Calculated properties

Calculations on the Mn-Cl pair (Mn on Cu's site and Cl on Cu's site) in Cu (Fm-3m) (108-site supercell, 4.44 Å apart, on lattice sites 4.37 Å apart, sharing 2 host neighbours) with r²SCAN (remark: this method missed its lab check on indium's pairs in Cu and Ag) yield a binding energy (positive for attraction) of 0.012 eV.

Calculations on the Si_Al-O_i pair in RuAl (Pm-3m) (CsCl structure type, 108 lattice sites, pair separation 4.46 Å, no common host nearest neighbours, O with 2 Al and 2 Ru nearest neighbours) with PBEsol on rescaled r²SCAN geometries (remark: not checked against measurements) yield a binding energy (positive for attraction) of 0.001 eV.

Calculations on the Mn_Al-O_i pair in Al (Fm-3m) (108-site supercell, pair separation 4.35 Å, 1 common host neighbor, O coordinated by 4 Al) with RPBE on rescaled r²SCAN geometries (remark: not checked against measurements; may not be converged with the k-mesh) yield a binding energy (positive for attraction) of 0.026 eV.

Calculations on one C atom on isolated single-layer h-BN with a tetravacancy (N + 3 nearest neighbours) whose 6 rim atoms are O-substituted with HSE06-D3(BJ) on r²SCAN+rVV10 geometries (remark: barely checked against measurements; the atom pulls one of the sheet's from its place) yield a binding energy at the most stable site (relative to the free atom, positive if bound) of 3.70 eV and a deepest-site energy with respect to the adsorbed atom on the undefected layer of -2.70 eV.

With r²SCAN, we obtain for the C-Cl pair (interstitial C and Cl off-centre on a vacant Ru site) in hexagonal Ru (No. 194) (supercell with 96 lattice sites) (remark: not checked against measurements; may include binding to the vacancy beside Cl; the interaction reaches far, so further shells and periodic images may matter) a binding energy Eb in the most energetically favorable arrangement identified (positive values indicate attraction) of 0.575 eV.

Calculations on the Mn_Mo-N_i pair in Mo (Im-3m) (supercell of 108 sites, pair distance 3.52 Å, 2 shared host neighbours, N with 6 neighbouring Mo) with RPBE on rescaled r²SCAN geometries (remark: not checked against measurements; the functionals find different magnetic states; the interaction reaches far, so further shells and periodic images may matter) yield a binding energy (positive for attraction) of 0.114 eV.

With RPBE on rescaled r²SCAN geometries, we obtain for the C-F pair (interstitial C and F off-centre on a vacant Rh site) in Rh (Fm-3m) (108-site supercell, 2.52 Å apart, sharing no host neighbours, C beside 5 Rh, F beside 4 Rh) (remark: not checked against measurements; may include binding to the vacancy beside F) a binding energy (positive for attraction) of 0.357 eV.

With r²SCAN, we obtain for the Ti-O pair (Ti on Co's site and interstitial O) in Co (Fm-3m) (108-site supercell) (remark: not checked against measurements; r2SCAN overstates cobalt's moment) a binding energy Eb in the most energetically favorable arrangement identified (positive values indicate attraction) of 0.906 eV.

With RPBE-D3(0) on r²SCAN+rVV10 geometries, we obtain for a lone Se atom on free-standing 2D h-BN with a 6-atom ring vacancy, the pore rim of 6 atoms each carrying one H (remark: barely checked against measurements; a lower state that displaces an atom of the sheet isn't counted) a binding energy at the most stable site (relative to the free atom, positive if bound) of 0.65 eV and a deepest-site energy with respect to the adsorbed atom on the undefected layer of -0.24 eV.

With HSE06-D3(BJ) on r²SCAN+rVV10 geometries, we obtain for one P atom on free-standing monolayer h-BN with a four-atom hole (one N and its three neighbours) whose 6 rim atoms are replaced by O (remark: barely checked against measurements) a binding energy at the most stable site (relative to the free atom, positive if bound) of 0.18 eV and a deepest-site energy with respect to the adsorbed atom on the undefected layer of -0.01 eV.

Calculations on one C atom on unsupported pristine monolayer WSe2 in the 1H phase with rev-vdW-DF2 on r²SCAN+rVV10 geometries (remark: barely checked against measurements; a lower state that displaces an atom of the sheet isn't counted) yield a binding energy at the most stable site (relative to the free atom, positive if bound) of 4.36 eV.

With rev-vdW-DF2 on r²SCAN+rVV10 geometries, we obtain for single Nb atom on freestanding pristine monolayer 1T-HfSe2 (remark: the same calculation in r2SCAN+rVV10 missed its lab check; may not be converged) a binding energy at the most stable site, relative to the free atom (positive = bound) of 4.94 eV and a penetration transition-state energy vs. free atom of -3.28 eV.

With r²SCAN, we obtain for the H_i-O_Ni defect pair (O off-center) in NiSi (Pnma) (MnP prototype, 96-site cell, d = 2.32 Å, non-overlapping host neighbour shells, H neighbours: 1 Ni + 1 Si, O neighbours: 3 Si) (remark: not checked against measurements; may include binding to the vacancy beside O) a binding energy (positive for attraction) of 0.422 eV.

With HSE06-D3(BJ) on r²SCAN+rVV10 geometries, we obtain for one S atom on free-standing monolayer 1H-WS2 with two S vacancies, one in each face and as close as they can be (remark: barely checked against measurements) a binding energy at the most stable site (relative to the free atom, positive if bound) of 6.38 eV and a deepest-site energy with respect to the adsorbed atom on the undefected layer of -4.45 eV.

Calculations on one Ca atom on suspended single-layer 1H-MoSe2 with two vertically aligned Se vacancies, one per face with r²SCAN+rVV10 (remark: this method missed its lab check) yield a binding energy at the most stable site, relative to the free atom (positive = bound) of 3.59 eV, a penetration transition-state energy vs. free atom of -0.01 eV, a ΔE at the most stable site vs. bulk Ca of -1.36 eV, a transition-state energy for passing through the sheet, relative to bulk Ca of 2.23 eV, an energy of the most strongly bound site measured from the adatom state on the pristine sheet of -2.17 eV and an energy at the through-sheet saddle point with respect to an adatom on the defect-free sheet of 1.42 eV.

Calculations on single Mg atom on free-standing ML 1T-HfSe2 with a top-bottom Se vacancy pair at the shortest possible separation with RPBE on r²SCAN+rVV10 geometries (remark: the same calculation in r2SCAN+rVV10 missed its lab check; the empty opening is metastable) yield a binding energy at the most stable site, relative to the free atom (positive = bound) of 1.08 eV, a penetration transition-state energy vs. free atom of 0.18 eV, an energy of the most strongly bound site measured from the adatom state on the pristine sheet of -0.29 eV and an energy at the through-sheet saddle point with respect to an adatom on the defect-free sheet of 0.97 eV.

With PBEsol on rescaled r²SCAN geometries, we obtain for a pair of substitutional manganese atoms on the Ir sublattice of Ir (Fm-3m) (separated by 2.73 Å in a supercell with 108 lattice sites, nominal site-to-site distance 2.72 Å, 4 host atoms adjacent to both, local moments oppositely aligned) (remark: the same calculation in r2SCAN missed its lab check on indium's pairs in Cu and Ag) a binding energy (positive for attraction) of -0.066 eV.

With rev-vdW-DF2 on r²SCAN+rVV10 geometries, we obtain for one Cl atom on free-standing monolayer 1H-WS2 with two S vacancies, one in each face and as close as they can be (remark: barely checked against measurements) a binding energy at the most stable site (relative to the free atom, positive if bound) of 3.24 eV, an E(adsorbed) − E(sheet) − ½E(Cl2), deepest site of -1.83 eV and a deepest-site energy with respect to the adsorbed atom on the undefected layer of -2.28 eV.

Calculations on single Al atom on free-standing ML 1T-SnS2 with a top-bottom S vacancy pair at the shortest possible separation with r²SCAN+rVV10 (remark: this method missed its lab check; a lower state that displaces an atom of the sheet isn't counted) yield a binding energy at the most stable site, relative to the free atom (positive = bound) of 3.62 eV and a ΔE at the most stable site vs. bulk Al of 0.11 eV.

With rev-vdW-DF2 on r²SCAN+rVV10 geometries, we obtain for single Sr atom on free-standing ML 1T-PtS2 with a top-bottom S vacancy pair at the shortest possible separation (remark: the same calculation in r2SCAN+rVV10 missed its lab check; the empty opening is metastable) a binding energy at the most stable site, relative to the free atom (positive = bound) of 4.64 eV, a penetration transition-state energy vs. free atom of -2.13 eV, an energy of the most strongly bound site measured from the adatom state on the pristine sheet of -2.15 eV and an energy at the through-sheet saddle point with respect to an adatom on the defect-free sheet of 0.37 eV.

Calculations on one Cs atom on free-standing monolayer 1H-MoS2 with a 21.8° tilt boundary of pentagons and heptagons, with S-S bonds with rev-vdW-DF2 on r²SCAN+rVV10 geometries (remark: the same calculation in r2SCAN+rVV10 missed its lab check) yield a binding energy at the most stable site, relative to the free atom (positive = bound) of 2.97 eV, a penetration transition-state energy vs. free atom of 6.46 eV, an energy of the most strongly bound site measured from the adatom state on the pristine sheet of -1.13 eV and an energy at the through-sheet saddle point with respect to an adatom on the defect-free sheet of 8.31 eV.

With rev-vdW-DF2 on r²SCAN+rVV10 geometries, we obtain for one scandium atom on an unsupported 1T-phase HfS2 monolayer with one sulfur vacancy on the upper side (remark: the same calculation in r2SCAN+rVV10 missed its lab check; a site away from the opening is lower) a binding energy at the most stable site, relative to the free atom (positive = bound) of 4.21 eV and an energy of the most strongly bound site measured from the adatom state on the pristine sheet of 0.20 eV.

With rev-vdW-DF2 on r²SCAN+rVV10 geometries, we obtain for Sc adatom on a free-standing 1H-WSe2 monolayer with two neighbouring V_Se2 column vacancies, top and bottom Se missing in each (remark: the same calculation in r2SCAN+rVV10 missed its lab check) a binding energy at the most stable site, relative to the free atom (positive = bound) of 4.98 eV, a penetration transition-state energy vs. free atom of -3.75 eV, an energy of the most strongly bound site measured from the adatom state on the pristine sheet of -3.49 eV and an energy at the through-sheet saddle point with respect to an adatom on the defect-free sheet of -2.26 eV.

With HSE06-D3(BJ) on r²SCAN+rVV10 geometries, we obtain for one C atom on free-standing monolayer 1H-MoS2 with one S vacancy in the upper face (remark: barely checked against measurements; a lower site may be missing) a binding energy at the most stable site (relative to the free atom, positive if bound) of 7.00 eV.

Calculations on single Y atom on free-standing ML 1T-HfSe2 with a top-bottom Se vacancy pair at the shortest possible separation with r²SCAN+rVV10 (remark: this method missed its lab check; the empty opening is metastable) yield a binding energy at the most stable site, relative to the free atom (positive = bound) of 4.51 eV, a ΔE at the most stable site vs. bulk Y of -0.17 eV and an energy of the most strongly bound site measured from the adatom state on the pristine sheet of -0.32 eV.

With r²SCAN+rVV10, we obtain for one Sr adatom on free-standing monolayer 1H-MoS2 with a 21.8° pentagon/heptagon tilt grain boundary (Mo-Mo bonded) (remark: this method missed its lab check) a binding energy at the most stable site, relative to the free atom (positive = bound) of 5.04 eV, a penetration transition-state energy vs. free atom of 2.13 eV, a ΔE at the most stable site vs. bulk Sr of -3.06 eV, a transition-state energy for passing through the sheet, relative to bulk Sr of 4.11 eV, an energy of the most strongly bound site measured from the adatom state on the pristine sheet of -3.28 eV and an energy at the through-sheet saddle point with respect to an adatom on the defect-free sheet of 3.89 eV.

With PBEsol on rescaled r²SCAN geometries, we obtain for the Ti–O complex, with Ti substituting for Al and O sitting off-center in the Ni vacancy, in NiAl (Pm-3m) (CsCl prototype, 108 atoms in the defect-free supercell) (remark: not checked against measurements; may include binding to the vacancy beside O) a binding energy Eb in the most energetically favorable arrangement identified (positive values indicate attraction) of 0.525 eV.

With HSE06+rVV10 on r²SCAN+rVV10 geometries, we obtain for single Ir atom on freestanding pristine monolayer 1T-PtS2 (remark: the same calculation in r2SCAN+rVV10 missed its lab check; at its deepest site the atom has taken the place of one Pt, which it pushed off) a binding energy at the most stable site, relative to the free atom (positive = bound) of 4.50 eV.

Calculations on one H atom on free-standing monolayer 1H-WS2 with two S vacancies, one in each face and as close as they can be with HSE06-D3(BJ) on r²SCAN+rVV10 geometries (remark: barely checked against measurements) yield a binding energy at the most stable site (relative to the free atom, positive if bound) of 2.60 eV, an E(adsorbed) − E(sheet) − ½E(H2), deepest site of -0.34 eV and a deepest-site energy with respect to the adsorbed atom on the undefected layer of -2.20 eV.

With RPBE on r²SCAN+rVV10 geometries, we obtain for one Cr atom on free-standing monolayer 1H-MoS2 with one S vacancy in the upper face, at 6% biaxial tension (remark: the same calculation in r2SCAN+rVV10 missed its lab check) a binding energy at the most stable site, relative to the free atom (positive = bound) of 2.89 eV, a penetration transition-state energy vs. free atom of -1.88 eV, an energy of the most strongly bound site measured from the adatom state on the pristine sheet of -1.44 eV and an energy at the through-sheet saddle point with respect to an adatom on the defect-free sheet of -0.43 eV.

With r²SCAN+rVV10, we obtain for one Pd atom on free-standing monolayer 1H-MoS2 with two S vacancies, one in each face and as close as they can be, at 4% biaxial tension (remark: this method missed its lab check) a binding energy at the most stable site, relative to the free atom (positive = bound) of 4.65 eV, a penetration transition-state energy vs. free atom of -3.42 eV, a ΔE at the most stable site vs. bulk Pd of -0.21 eV, a transition-state energy for passing through the sheet, relative to bulk Pd of 1.02 eV, an energy of the most strongly bound site measured from the adatom state on the pristine sheet of -1.76 eV and an energy at the through-sheet saddle point with respect to an adatom on the defect-free sheet of -0.53 eV.

Calculations on one B atom on isolated single-layer h-BN with a tetravacancy (N + 3 nearest neighbours) whose 6 rim atoms are O-substituted with rev-vdW-DF2 on r²SCAN+rVV10 geometries (remark: barely checked against measurements) yield a binding energy at the most stable site (relative to the free atom, positive if bound) of 2.47 eV and a deepest-site energy with respect to the adsorbed atom on the undefected layer of -1.81 eV.